When an O atom (bonded to 1 Hf at 2.06 Å and 2 In at 2.08 to 2.12 Å; 2.6 Å from the defect's centre; 0.5 Å into the amorphous HfO2 from the interface) at an O vacancy with added F (charge +1; 2.3 Å into the amorphous HfO2 from the interface) in a stack of amorphous In$_{2}$O$_{3}$ capped with amorphous HfO$_{2}$ is calculated with HSE06 ΔSCF (remark: atoms' shifts narrowly missed their lab check; one small model of the interface; includes this model's interface dipole), the ΔE$_{B}$(O 1s) referenced to the average line position inside the a-In$_{2}$O$_{3}$ layer without the defect is 0.64 eV.
When a free-standing 3.15 nm thick (100) film of PtAl2 (space group Fm-3m) (21 atomic layers, both faces Al-terminated, 300 K, current along [011]) is calculated with PBEsol + non-self-consistent spin-orbit coupling on rescaled r2SCAN geometries (remark: not checked against measurements), the conductance per unit width in the ballistic limit is 27.0 G₀/nm, the area-specific ballistic conductance G$_{bal}$/A is 0.664 ×10¹⁵ S/m², the ballistic conductance per unit area normalised by its bulk value is 0.775 and the fraction of bulk conductivity at the same constant scattering time is 0.615.